DFT results

stishovite (SiO₂), +3.6% shear deformation between [100] and [001] | LDA | energy difference ΔE with respect to the unstrained lattice 7.865 meV/atom | shear stress 9.052 GPa
CdIn₂GeO₆ (P6̄m2) | PBE+D3(BJ) | D(E) averaged from about 0.2 eV below to about 0.2 eV above E_F 0.086 states/eV per atom
ordered Mg₀.₅Cd₀.₅S (P3m1), -1% [11̄00] uniaxial strain | PBE | energy difference ΔE with respect to the unstrained lattice 0.442 meV/atom | σ (uniaxial, tension positive) -0.502 GPa
Nb₄C₃Si MAX phase | r²SCAN+rVV10 | calculated electronic band gap 0.00 eV